Calculated properties

r2SCAN gives the point defect N_S⁰ in Li₉NS₃ (No. 221) (supercell of 52 atoms) a total magnetization of the cell of 1 μB and a largest atomic spin magnetic moment of 0.696 μB.
optPBE-vdW predicts that the point defect Va_Mn⁰ (8-fold site) in MnFeSi (No. 156) (supercell of 36 atoms) (remark: not the ground state; doubtful: the moment doesn't fit the electron count, so bands are partly filled on this k-mesh) has a total magnetization of the cell of 11.14 μB and a largest atomic spin magnetic moment of 2.387 μB.
PBEsol+SOC predicts that the point defect Co_Mo in scheelite-type SrMoO₄ (25% Co-doped) has a total magnetization of the cell of 1.005 μB, a largest atomic spin magnetic moment of 0.487 μB and a highest atom-resolved orbital moment mL in absolute value of 0.013 μB.
r2SCAN+D3(BJ)-ATM predicts that the point defect Sn_Si in Sr₃VSi₂O₈ (No. 164) (on 1 of 6 sublattice sites) has a total magnetization of the cell of 9 μB and a largest atomic spin magnetic moment of 2.279 μB.
PBEsol gives the point defect Nb_Te in Li₂MnTeO₆ (No. 146) (on 1 of 4 sublattice sites) a total magnetization of the cell of 11 μB and a largest atomic spin magnetic moment of 2.425 μB.
mBJ predicts that the point defect Nb_Zn in wurtzite ZnO (No. 186) (on 1 of 18 sublattice sites) (remark: doubtful: the moment doesn't fit the electron count, so bands are partly filled on this k-mesh) has a total magnetization of the cell of 2.02 μB and a largest atomic spin magnetic moment of 1.795 μB.
r2SCAN predicts that a neutral Br vacancy (site 1 of 3) in CsGaBr4 (Pnma) (24-atom cell) has a total magnetization of the cell of 1 μB and a largest atomic spin magnetic moment of 0.272 μB.
HISS predicts that the point defect Va_P⁰ (4-fold site) in RbZn₄P₃ (No. 166) (supercell of 32 atoms) (remark: doubtful) has a total magnetization of the cell of 0.500 μB and a largest atomic spin magnetic moment of 0.051 μB.
LAK predicts that the point defect Sr_Ta⁰ in 6H-Ba₃SrTa₂O₉ (supercell of 30 atoms) has a total magnetization of the cell of 3 μB and a largest atomic spin magnetic moment of 0.843 μB.
LDA predicts that the point defect In_Ti (site 1 of 2) in HfTi₂SiC₄ (No. 156) (on 1 of 8 sublattice sites) (remark: doubtful) has a total magnetization of the cell of 0.001 μB and a largest atomic spin magnetic moment of 0.000 μB.
r2SCAN predicts that Bi substituting for Ge in Ni2GeO4 (I41/amd) (1 in 4) (remark: doubtful: the moment doesn't fit the electron count, so bands are partly filled on this k-mesh) has a total magnetization of the cell of 15.12 μB and a largest atomic spin magnetic moment of 1.633 μB.
HSE06 predicts that the point defect P_Se (site 1 of 4) in 4M-YSeF (12.5% P-doped) (remark: doubtful) has a total magnetization of the cell of 0.500 μB and a largest atomic spin magnetic moment of 0.273 μB.
r2SCAN+rVV10 predicts that the point defect Mg_Ta in Ba₂LaTaO₆ (No. 148) (on 1 of 4 sublattice sites) has a total magnetization of the cell of 3 μB and a largest atomic spin magnetic moment of 0.428 μB.
r2SCAN predicts that a neutral Al vacancy (site 2 of 4) in GaAl7P8 (P-42m) (64-atom cell) has a total magnetization of the cell of 3 μB and a largest atomic spin magnetic moment of 0.373 μB.
PBEsol gives the point defect Sr_Zr in Ruddlesden-Popper Ba₂ZrO₄ (No. 139) (on 1 of 5 sublattice sites) a total magnetization of the cell of 0.001 μB and a largest atomic spin magnetic moment of 0.392 μB.
PBEsol predicts that the point defect S_Sb in a sheet of SbSeO (on 1 of 10 sublattice sites) has a total magnetization of the cell of 1 μB and a largest atomic spin magnetic moment of 0.181 μB.
r2SCAN+D3(BJ)-ATM gives the point defect Va_O⁰ (4-fold site) in CuTi₂O₅ (No. 15) (supercell of 32 atoms) a total magnetization of the cell of 2 μB and a largest atomic spin magnetic moment of 0.515 μB.
WC gives the point defect Va_O⁰ (site 1 of 2) in TlMo₂O₂Cl₇ (No. 2) (supercell of 24 atoms) a total magnetization of the cell of 5.996 μB and a largest atomic spin magnetic moment of 2.437 μB.
r2SCAN gives the point defect Cr_Cu in chalcopyrite CuGaSe₂ (on 1 of 8 sublattice sites) a total magnetization of the cell of 4.958 μB and a largest atomic spin magnetic moment of 3.965 μB.
r2SCAN predicts that the point defect Se_Ti in ilmenite-type NiTiO₃ (on 1 of 8 sublattice sites) (remark: not the ground state) has a total magnetization of the cell of 16 μB and a largest atomic spin magnetic moment of 1.672 μB.
optPBE-vdW predicts that the point defect Va_Co⁰ (9-fold site) in Hf₂Co₁₂Si₇ (No. 174) (supercell of 42 atoms) (remark: doubtful: the moment doesn't fit the electron count, so bands are partly filled on this k-mesh) has a total magnetization of the cell of 1.238 μB and a largest atomic spin magnetic moment of 0.233 μB.
r2SCAN+rVV10 gives the point defect Co_Ti (site 1 of 2) in BaTiO₃ (No. 20) (on 1 of 6 sublattice sites) a total magnetization of the cell of 4.997 μB and a largest atomic spin magnetic moment of 3.249 μB.
r2SCAN predicts that Mn substituting for Cu in NpCu2Ge2 (I4/mmm) (1 in 10) has a total magnetization of the cell of 23.34 μB and a largest atomic spin magnetic moment of 3.861 μB.
rVV10 predicts that a neutral Zr interstitial in Hf4ZrS2Se8 (P3m1) (45-atom cell) (remark: doubtful) has a total magnetization of the cell of 0.150 μB and a largest atomic spin magnetic moment of 0.017 μB.
PBEsol gives the point defect Mo_Ga in 3R-AgGaO₂ (on 1 of 7 sublattice sites) a total magnetization of the cell of 2.926 μB.
r2SCAN gives the point defect Ta_Hg in stannite Cu₂HgSiTe₄ (No. 121) (on 1 of 5 sublattice sites) (remark: doubtful: a missing or small moment may come from starting with too little spin, or none) a total magnetization of the cell of 0.500 μB and a largest atomic spin magnetic moment of 0.403 μB.
r2SCAN predicts that the point defect Sb_Po in La₂S₂Po (No. 164) (on 1 of 6 sublattice sites) has a total magnetization of the cell of 1 μB and a largest atomic spin magnetic moment of 0.247 μB.
DSH predicts that the point defect Ni_Zn in wurtzite ZnTe (No. 186) (on 1 of 18 sublattice sites) has a total magnetization of the cell of 2 μB and a largest atomic spin magnetic moment of 1.792 μB.
r2SCAN+rVV10 gives the point defect Fe_Mo⁰ in CsFeMo₂O₈ (No. 147) (supercell of 36 atoms) (remark: not the ground state) a total magnetization of the cell of 17 μB and a largest atomic spin magnetic moment of 4.026 μB.
PBEsol gives the point defect Va_H⁰ (1-fold site) in Sr₂H₃B₅O₁₁ (No. 5) (supercell of 42 atoms) (remark: doubtful: the cell isn't fully relaxed) a total magnetization of the cell of 1 μB and a largest atomic spin magnetic moment of 0.321 μB.
rVV10 gives the point defect Al_Pb in PbGeI₄ (No. 12) (25% Al-doped) a total magnetization of the cell of 1 μB and a largest atomic spin magnetic moment of 0.388 μB.
r2SCAN+rVV10 gives the point defect Sc_Cu (site 2 of 2) in Cu₃Nb₂O₈ (No. 2) (8.33% Sc-doped) (remark: not the ground state) a total magnetization of the cell of 10 μB and a largest atomic spin magnetic moment of 0.679 μB.